- Fe2CoPtB2 (Cm): WC calculated VBM–CBM gap 0.0 eV
- Li12ReMoN8 (P-4m2): PBEsol calculated VBM–CBM gap 0.0 eV
- Ga2SeS, sheet: HSEsol calculated VBM–CBM gap 2.9 eV
- CdNi2O4 (I4_1/amd): PBEsol calculated VBM–CBM gap 0.0 eV
- ZnSe, on the lattice of ZnS: GW (G0W0@PBE) calculated VBM–CBM gap 3.2 eV; vs lab value: unstrained ZnSe (phase not stated): band gap = 2.7 eV (300 K, direct; zincblende and wurtzite not distinguished)
- high-temperature clinoenstatite (MgSiO3) (C2/c), -1.5% biaxial strain in the (001) plane: PW91 calculated VBM–CBM gap 4.7 eV; vs lab value: unstrained MgSiO3 (enstatite, Pbca): band gap = 8.8 eV (300 K, normal-incidence specular reflectance)
- cubic PbTiO3: GW (G0W0@PBE) calculated VBM–CBM gap 2.8 eV
- MgZnO2 (Cm): PBE calculated VBM–CBM gap 1.8 eV; vs lab value: Mg0.5Zn0.5O (alloy): band gap = 4.5 eV (film)
- Hf2TiS3Se3 (Cm), +0.75% biaxial strain in the (001) plane: r2SCAN+D3(BJ) calculated VBM–CBM gap 0.5 eV
- Li2SbNbO6 (P4/m): HSE06@PBE calculated VBM–CBM gap 3.5 eV
- ZrTe2 (P-3m1), -2% biaxial strain in the (0001) plane: r2SCAN+rVV10 calculated VBM–CBM gap 0.0 eV
- AlInN2 (Cm): r2SCAN calculated VBM–CBM gap 2.4 eV; vs lab value: Al0.5In0.5N (alloy, wurtzite, P63mc): optical gap = 2.56 eV (film, sputtered on sapphire, degenerate n-type 10^20-10^21 cm-3, Burstein-Moss shifted)
- Ga4TeSe2S (Cm), +2.4% biaxial strain in the (001) plane: GW (G0W0@PBE) calculated VBM–CBM gap 1.0 eV
- Sn2Ge2STe3 (Cm), -1% biaxial strain in the (010) plane: LDA calculated VBM–CBM gap 0.4 eV
- La2O3 (P6/mmm): HSE06@PBE calculated VBM–CBM gap 2.9 eV; vs lab value: La2O3 (P-3m1): band gap = 6.0 eV (approximate)
- Hf2Pb3C3Sn2 (R3m), at 6 GPa: r2SCAN calculated VBM–CBM gap 0.0 eV
- In2AlGaN4 (P3m1), -1.6% uniaxial strain along [11-20]: PBE0@PBE calculated VBM–CBM gap 2.3 eV
- Li2AuPtCd4 (R3m): PBEsol calculated VBM–CBM gap 0.0 eV
- LaRu3Si2 (P6/mmm), +4.5% biaxial strain in the (0001) plane: optB86b-vdW calculated VBM–CBM gap 0.0 eV; vs lab value: unstrained LaRu3Si2 (phase not stated): band gap = 0 eV (a metal, no gap)
- wurtzite GaN (P63mc), +1.5% biaxial strain in the (11-20) plane: GW (G0W0@PBE) calculated VBM–CBM gap 2.8 eV; vs lab value: unstrained GaN (2H, P63mc): band gap = 3.4 eV
- InGa3Al2P6 (Pm): GW (G0W0@PBE) calculated VBM–CBM gap 2.2 eV
- LiPdZn2 (Fm-3m), at 5 GPa: PBEsol calculated VBM–CBM gap 0.0 eV
- CSn3O8 (R3m): PBEsol calculated VBM–CBM gap 0.5 eV
- Sr2HfZrO6 (P4/mcc): PBE0 calculated VBM–CBM gap 6.2 eV
- Hf2Si2SO7 (Cm): HSE06@PBE calculated VBM–CBM gap 4.9 eV
- LaB2 (P6/mmm), +3% biaxial strain in the (11-20) plane: PBE calculated VBM–CBM gap 0.0 eV
- La2IrIn8 (P4/mmm), +1.2% biaxial strain in the (001) plane: r2SCAN calculated VBM–CBM gap 0.0 eV
- Li2TaNbS6 (R3): HSE06@PBE calculated VBM–CBM gap 1.8 eV
- Be3Sn (P-6m2): revPBE calculated VBM–CBM gap 0.0 eV
- LiLaTi2O6 (I-42m): HSE06 calculated VBM–CBM gap 3.5 eV
- ScGaAl2N4 (P3m1): PBEsol calculated VBM–CBM gap 2.9 eV
- ScTi3C4 (Cmmm), -1.5% biaxial strain in the (010) plane: PBE calculated VBM–CBM gap 0.0 eV